DFT results

Compound  Space group  Method  Result
orthorhombic Nd2SiO4Se  #57  r2SCAN meta-GGA  electron effective mass along [100] 0.89 m₀; electron effective mass along the c axis 1.4 m₀; electron effective mass along [010] 2.6 m₀
La3CeO4Se3  Amm2  r2SCAN meta-GGA  Drude plasma energy ħΩ_p 0.53 eV; √⟨v_F²⟩ 1.59 ×10⁵ m/s; electrical resistivity times electron MFP 481 ×10⁻¹⁶ Ω m²; lowest Drude plasma frequency 0.14 eV; ω_p,max 0.89 eV; electrical resistivity times electron mean free path (ρ·λ) for transport along the best axis 200 ×10⁻¹⁶ Ω m²
InZr4Se8  R-3m  r2SCAN+rVV10  shear elastic modulus 23.1 GPa; E 51.6 GPa; Poisson ratio 0.12; ρ 5.15 g/cm^3; bulk modulus of elasticity 16.1 GPa; universal anisotropy 3.0
MnRuRhSb  F-43m  r2SCAN meta-GGA  average Bader volume of Mn 10.5 Å3; average Bader volume of Ru 16.9 Å3; average Bader volume of Rh 16.8 Å3; average Bader volume of Sb 16.6 Å3